First-principles data

When Pd6Ga8Al in R-3 is calculated with PBEsol, the bulk modulus is 124 GPa.
We ran r2SCAN+rVV10 on Mn at the Co position in full-Heusler Co2FeAl (substituted fraction x = 1/16) and found that its density of states within about 0.4 eV of the Fermi level is 0.290 states/eV per atom, its spin polarisation near the Fermi level is 19.80 %, its net spin moment of the cell is 44.01 μB and its largest spin moment on one atom is 3.338 μB.
We ran HSE06 on Y2TaBiO8 in I-4m2 and found that its energy of mixing from YBiO4 and YTaO4 in the I41/amd structure is 7.155 meV/atom.
We ran r2SCAN+SOC on Sn at the Ga position (site 3 of 3) in Y4ZnGa3 in Pmm2 (substituted fraction x = 1/12) (remark: doubtful: it includes the strain energy of another functional's geometry) and found that its substitution energy is -0.23 eV.
When In substituting for Ag in Au3Ag2Bi3 in P63/mcm (1 in 8) is calculated with PBEsol, the substitution energy is -0.18 eV.
When a neutral missing Al atom (site 2 of 3) in TiRu6Al5 in I4/mmm (supercell of 24 atoms) is calculated with PBEsol (remark: doubtful), the density of states within about 0.4 eV of the Fermi level is 0.849 states/eV per atom.
When Sc4CNO2 in I4/mmm is calculated with r2SCAN, the density of states within about 0.4 eV of the Fermi level is 0.197 states/eV per atom.
We ran SCAN0 on MgCd2CuO4 in Cmmm and found that its net magnetic moment is 0.12 μB/atom.
When Nb at the vanadium position in MgV2O4 in I41/amd (substituted fraction x = 1/8) is calculated with v2-sregTM, the density of states within about 0.4 eV of the Fermi level is 0.332 states/eV per atom, the spin polarisation near the Fermi level is 13.82 %, the net spin moment of the cell is 2.124 μB and the largest spin moment on one atom is 2.108 μB.
We ran PBEsol on the (100) surface of Ta7Nb in I4/mmm (9.3 Å film) and found that its work function is 4.88 eV.
We ran PBEsol on Sc at the Zr position (site 1 of 2) in a sheet of Zr4SnSe10 (dopant: Sc, 6.25%) and found that its density of states within about 0.4 eV of the Fermi level is 0.140 states/eV per atom.
We ran r2SCAN+SOC on W at the Nb position in a sheet of triniobium octabromide (substituted fraction x = 1/9) (remark: doubtful: the average over energy may be far from the value at the Fermi level itself, and can even change the other way) and found that its density of states within about 0.4 eV of the Fermi level is 0.218 states/eV per atom.
When Mn3Ge (3 1 1) in Pm-3m (film 6.5 angstroms in thickness) is calculated with optPBE-vdW (remark: doubtful), the density of states within about 0.2 eV of the Fermi level is 0.918 states/eV per atom, the spin polarisation near the Fermi level is 0.59 % and the largest spin moment on one atom is 3.057 μB.
When a neutral Pt vacancy (site 4 of 4) in TiPt9Cu2 in P4/mmm (48-atom cell, from the pure elements) is calculated with r2SCAN+SOC (remark: doubtful: it includes the strain energy of another functional's geometry), the formation energy is 1.63 eV.
When ZrSOI2 in P-1 is calculated with r2SCAN+D3(BJ) (remark: doubtful), the mean electron effective mass is 2.30 m_e.
We ran LDA on CsRbPdSe2 in Imm2 (remark: doubtful: it includes the strain energy of another functional's geometry) and found that its formation energy is -0.91 eV/atom.
When TiMoVO6 in P42nm is calculated with LDA, the density of states within about 0.4 eV of the Fermi level is 0.429 states/eV per atom.
When Hg8Zn4Se6TeS5 in Cm is calculated with r2SCAN, the volume is 26.2 Å³/atom.
When Ti6CoCu5 (0 1 0) in Cmm2 (film 6.5 angstroms in thickness) is calculated with r2SCAN+rVV10, the work function is 4.34 eV.
When Fe substituting for Ir in VIr3 in Pm-3m (16.7% Fe) is calculated with vdW-DF (remark: doubtful), the density of states within about 0.4 eV of the Fermi level is 0.882 states/eV per atom, the spin polarisation near the Fermi level is -21.72 %, the net spin moment of the cell is 1.592 μB and the largest spin moment on one atom is 2.255 μB.
When a neutral missing Se atom (next to 2 Bi and 1 In) in Bi2InSe4Cl in C2/m (24-site supercell, all Δμ = 0 relative to the elemental phases) is calculated with PBEsol, the formation energy is 1.75 eV.
We ran r2SCAN on the (110) surface of Ti8C3N2 in C2/m (10.2 Å film) and found that its work function is 3.26 eV.
When Na at the vanadium position in shcherbinaite (vanadium pentoxide) (substituted fraction x = 1/8) is calculated with LDA, the net spin moment of the cell is 0.000 μB and the largest spin moment on one atom is 0.000 μB.
When Sc at the Mg position (4-fold site) in magnesium orthosilicate in Cmc21 (substituted fraction x = 1/12) is calculated with r2SCAN+D3(BJ) (remark: doubtful: it includes the strain energy of another functional's geometry), the substitution energy is 0.89 eV.